First-principles data

* Ba2ZnF6 (I4/mmm, #139), (110) plane strained biaxially by -2%: r2SCAN meta-GGA energy difference ΔE with respect to the unstrained lattice 4.134 meV/atom, average in-plane normal stress (+ tensile, − compressive) -1.913 GPa
* Pt2Co3In3 (P-62m, #189): r2SCAN meta-GGA ρ 11.18 g/cm³, mean nearest-neighbour (NN) spacing 2.561 Å, lattice parameter a 6.295 Å, unit-cell parameter c 3.946 Å, average Pt-site bond length (9 nearest neighbors) 2.741 Å
* TiCoPtZn (F-43m, #216): r2SCAN meta-GGA (remark: not the ground state) magnetic moment 0.3 μ_B/atom
* BaNiBr6 (R-3m, #166): r2SCAN meta-GGA ρ 4.792 g/cm³, mean nearest-neighbour (NN) spacing 2.525 Å, lattice parameter a 9.999 Å, unit-cell parameter c 8.109 Å, average distance from the Br site to the atoms in its nearest-neighbour shell 2.412 Å